| Formula | Space group | Case | Theory | Remark | Result |
|---|---|---|---|---|---|
| 4H-SiC | - | Cl on the C site adjacent to Be on the Si site (Cl$_{C}$–Be$_{Si}$), 4H polytype, +1 charge state, at the C site with 4 Si neighbors at 1.89 Å and the Si site with 4 C neighbors at 1.89–1.90 Å | r²SCAN | - | average Bader charge of 2 C atoms 2.2 Å from the defect center -2.76 e; QTAIM charge of a single C atom 2.3 Å away from the defect centre -2.76 e; average Bader charge of 2 Si atoms 2.8 Å from the defect center 2.71 e; QTAIM charge of a single Si atom 2.9 Å away from the defect centre 2.72 e; average Bader charge of 4 Si atoms 3.1 Å from the defect center 2.74 e; average Bader charge of 2 C atoms 3.3 Å from the defect center -2.73 e |
| unbroken Hf-O bond near the interface between amorphous HfO$_2$ and a single WSe$_2$ layer | - | 2.4 Å into the amorphous HfO2 from interface 1, total charge 0, reaction: Hf-O + HF → Hf-F + H-O | HSE06+D3(BJ) + transition-state theory with a kT/h prefactor | one path at one site in one model; not checked against measurements | log10(k$_f$/s⁻¹) with zero-point energy correction at 125 °C 0.2; log10(k$_f$/s⁻¹) with zero-point energy correction at 400 °C 5.6; log10 k_−1 (k_−1 in s⁻¹, reverse step, ZPE-corrected) at 125 °C -2.1; log10 k_−1 (k_−1 in s⁻¹, reverse step, ZPE-corrected) at 400 °C 4.2 |
| Pt$_2$Al$_3$ | P-3m1, no. 164 | freestanding 3.11-nm-thick (0001)-oriented thin film, 30-atomic-layer slab, both surfaces Al-terminated, unrelaxed spacing of 0.97 Å to the subsurface Pt layer, T = 300 K, transport along [1-100] | RPBE on rescaled r2SCAN geometries | not checked against measurements | width-normalized ballistic conductance 19.1 G₀/nm; Sharvin conductance per unit area 0.469 ×10¹⁵ S/m²; per-area ballistic conductance ratio (G/A)/(G/A)_bulk 0.987; electrical conductivity normalized to the bulk value for the same constant relaxation time 0.919 |
| reaction Al(acac)* → Al* + acac* on Al-terminated Ni2Al3(10-11) | - | acac: acetylacetonate | harmonic transition-state theory on r2SCAN+rVV10//rev-vdW-DF2 | the same calculation in rev-vdW-DF2 missed its lab check on barriers | base-10 logarithm of the forward reaction rate constant in s⁻¹ at 200 °C 3.8; base-10 logarithm of the forward reaction rate constant in s⁻¹ at 300 °C 5.4; base-10 logarithm of the forward reaction rate constant in s⁻¹ at 400 °C 6.5; log10(k$_{rev}$/s⁻¹) at 300 °C, per site at unit coverages 1.0 |
| PtAl$_2$ | Fm-3m, no. 225 | fluorite-type structure, uniaxial strain normal to (100), lateral lattice fixed | r²SCAN | - | small-strain constrained modulus 191 GPa |
| Mo(110)-(2×1)-O surface (0.5 ML, threefold hollow sites) | - | reaction MoO2Cl2 → MoO2Cl* + Cl* (dissociative adsorption), slab model with a 1.12 nm² lateral cell | rev-vdW-DF2//r2SCAN+rVV10 | not checked against measurements; other bonds change too; the path was followed in a higher electronic state | energy of reaction, from isolated reactants to product -2.14 eV |
| β-Si$_3$N$_4$ (0001) surface without adsorbates | - | F atom (bonded to C; one of 2 alike) of intact adsorbed CHF3, coverage = 0.67/nm2 | r2SCAN ΔSCF on r2SCAN+rVV10 geometries | not checked against measurements; the surface is metastable, as it has a lower form; at best metastable, as a reacted form is lower; less sure, as electrons probably drifted into a level that the hole pulls down | F 1s core-electron binding energy shift (ΔCEBE) relative to F bound to C in an isolated CHF$_3$ molecule 0.54 eV; F 1s BE shift due to final-state effects, referenced to F bound to C in CHF$_3$ vapor -1.49 eV |
| AlN | P6$_3$mc, no. 186 | N-site S at an a+c mixed threading dislocation (TMD), Burgers vector b = 1/3⟨11-23⟩, ξ ∥ [0001], glide plane (1-100), most stable core structure found, defect spacing of 10.0 Å along the dislocation line | HSE06 on r2SCAN geometries | the same calculation in r2SCAN missed its lab check in Si; the core shifts or is rebuilt, so it depends on the defects' spacing; may not be converged with the cell's size | segregation energy from the bulk (charge state +1) to the dislocation core (charge state 0), Fermi level at mid-gap, sign chosen so that positive means attraction 2.32 eV; defect–dislocation binding energy for q = +1, positive for attraction 2.18 eV |
| clean Al(111) | - | ordered monolayer of the thiol C11H22S (R-SH → RS* + ½ H2, R = undec-10-enyl) | rev-vdW-DF2 | not checked against measurements; a thicker slab binds a little more weakly; a small difference, which magnifies errors | reaction energy ΔE$_r$ per molecule inserted into the monolayer (from 3.63 to 4.15 molecules/nm², negative if downhill) -1.9 eV; reaction energy ΔE$_r$ per molecule inserted into the monolayer (from 4.15 to 4.84 molecules/nm², negative if downhill) -1.4 eV |
| S penetration into Pd(111) | - | θ_S = 1.7 atoms/nm², lowest surface minimum → lowest subsurface minimum ≤ 2.15 Å deep | rev-vdW-DF2 | not checked against measurements | zero-point-exclusive overall barrier height 1.70 eV; ZPE correction to the activation energy -0.01 eV; preexponential factor A at 300 °C 4.6e+12 s⁻¹ |
| cubic Y2O3 | Ia-3 | Ca on Y's site next to N on O's site, charge +3, C1 symmetry | RPBE at r2SCAN's lattice | - | mean N–O distance (defect N to 2 O neighbours) 1.384 angstrom |
| α-quartz SiO$_2$(0001) with 9.7 geminal silanols per nm², after adding 2.8 HF per nm² | - | one impact of a neutral 50 eV Ar atom, incident along the normal, on a line that passes 1.49 Å from H 2.4 Å above the top and 1.65 Å from O 1.6 Å above the top, slab at 0 K, depths below the host's highest atom, negative above it | r2SCAN molecular dynamics | one trajectory, not a mean | depth of the projectile at t = 0.8 fs -4.97 angstrom; depth of the projectile at t = 5 fs -4.32 angstrom; depth of the projectile at t = 9.2 fs -3.67 angstrom; depth of the projectile at t = 13.4 fs -3.02 angstrom; depth of the projectile at t = 17.6 fs -2.39 angstrom; depth of the projectile at t = 22 fs -1.76 angstrom |
| gas-phase ligand exchange between SiHF$_3$ and SiH$_4$ to form SiH$_2$F$_2$ and SiH$_3$F | - | - | PW6B95-D3(BJ)//ωB97X-D3(BJ) | not checked against measurements | heat of reaction ΔH at 298 K 35.2 kJ/mol |
| ZnO | - | Rh on the Zn site (Rh$_{Zn}$), zero charge, 3 unpaired e⁻, directional avg. | PBEsol (partly with r2SCAN force constants) + T-matrix and Boltzmann transport | the same calculation in r2SCAN missed its lab check; leaves out scattering by the defect's spin or reorientation | defect density required to reduce the lattice thermal conductivity by 10% at 300 K 8.1e+18 cm^-3; defect density required to reduce the lattice thermal conductivity by 50% at 300 K 2e+20 cm^-3 |
| hydroxylated m-ZrO$_2$(001) surface at a bridging OH coverage of 7.5 nm⁻² | - | band of the O-H stretch of weakly hydrogen-bonded OH bonded to two Zr (2 modes per cell) at the reacting site after the step O-H* + HfCl4 → O-HfCl3* + HCl, computational cell 1.1 nm² in area | rev-vdW-DF2 | not checked against measurements; the product may have lower forms | IR intensity per cell from the dynamic dipole normal to the surface 70 km/mol |
| V$_2$AlC | P6$_3$/mmc, no. 194 | vacancy-mediated migration of Zn, substituting for Al, as a complex with a vacant Al site | PBEsol on r2SCAN geometries | not checked against measurements | solute–vacancy binding enthalpy at 0 K (positive when the pair is bound) -0.05 eV |
| Ag atom inserted into amorphous In$_2$O$_3$ | - | total charge +2, E$_F$ halfway between the band edges, sample mean over cells with the metal at each cell's lowest-energy site | PBEsol on r2SCAN geometries | not checked against measurements; a learned potential made the glass | E$_{sol}$ vs. bulk Ag 0.18 eV; solution energy relative to a free silver atom -2.91 eV |
| initially bare ZrN(100) after replacing 1.2 N per nm² with O | - | periodic surface cell, 0.84 nm² in area | r2SCAN+rVV10 | - | number of broken back bonds per cell 0 |
| Ge(111), with one H on each top Ge atom | - | etch step (*Ge)2Ge(OH)2 + H2O(g) + H2O(g) → (*Ge)Ge(OH)3 + *GeH + H2O(g) (H2O breaking the Ge-Ge back bond, with a second H2O as the proton's relay; once the site has reacted with 1 H2O), 1.25 nm² cell | r2SCAN+rVV10 | - | ZPE correction to E$_a$ (adsorbed state → TS) -0.16 eV; ΔZPE (separated reactants → TS) 0.05 eV; zero-point energy correction to the co-adsorption energy of the two reactant molecules 0.20 eV; ZPVE term in ΔE$_r$ (sep. reactants → sep. products) -0.02 eV |
| reaction of H$_3$O⁺(aq) with the InP model cluster In(OH)$_2$(H$_2$O)-PH$_2$ that hydrolyzes the In–P bond | - | microsolvated by 2 additional H2O, c(etchant) = 1 mol/L, bond hydrolysis | LC-ωPBE-D3(BJ)/SMD//B3LYP-D4 | this method missed its lab check; the metal has fewer neighbors than in many solids, so may react far more easily than its film; the metal may hold too few waters; ωB97M-V's barriers on metals are below measured ones | Gibbs free energy barrier at 25 °C (largest rise from the reactants or any preceding minimum) 71.0 kJ/mol; log10 of the Eyring rate constant per bond (s⁻¹) at 25 °C and 1 M etchant 0.3 |
| diamond cubic Si | Fd-3m | interstitial Cu, neutral, 1 unpaired electron, 1e20 defects/cm³ | r2SCAN + T-matrix and Boltzmann transport | this method missed its lab check; leaves out scattering by the defect's spin or reorientation; sensitive to a small gap between the defect's levels | κ$_L$ reduction at 300 K 51 %; 1/κ$_{defective}$ − 1/κ$_{pristine}$ at 300 K 6.4 m K/kW |
| bare cubic TaN(100), distorted | - | C atom (bonded to 3 H and N; one of 4 alike) of intact adsorbed W(NtBu)2(NMe2)2, coverage 0.65 per nm² | RPBE ΔSCF on r2SCAN+rVV10 geometries | its lab check passed, but had no case like this; the thin slab distorts; the surface is metastable, as it has a lower form; the slab is probably too thin, so it may be 0.4 eV off; at best metastable, as a reacted form is lower; a bond of the surface opens | binding energy of the C 1s photoemission line (zero at the Fermi level, calibrated using one measured line) 285.97 eV |
| Al(CH3CH(CH2)CH3)3 adsorbed on Al-terminated RuAl(100) precovered with 1.9 acac per nm² | - | 1.61 nm² cell, acac: acetylacetonate | rev-vdW-DF2 | - | Bader net charge Q$_{ads}$ -0.09 e; ΔWF on adsorption 1.15 eV; highest harmonic vibrational frequency of the adsorbate 3038 1/cm |
| the aqueous cleavage of the Sn-O bond of Sn(OH)3-OSn(OH)3 (a cluster model of SnO2) by NH2OH (by its O) | - | 3 further explicit waters, etchant at 1 mol/L, a path on which the metal first binds the new group | LC-ωPBE-D3(BJ)/SMD//B3LYP-D4 | this method missed its lab check; the change with temperature is unreliable; the metal has fewer neighbors than in many solids, so may react far more easily than its film; the metal may hold too few waters; ωB97M-V's barriers on metals are below measured ones; forms with a further bridge, which can be much lower, were left out | log10 of the Eyring rate constant per bond (s⁻¹) at 80 °C and 1 M etchant 7.2 |